Calculated properties

| Formula | Functional | Energy of formation [eV/atom] | experimental value |
|---|---|---|---|
| cubic lanthanum dihydride | MACE-MPA-0 (machine-learned potential) | -0.71 | formation enthalpy = -208 kJ/mol, or -0.719 eV/atom (298 K) |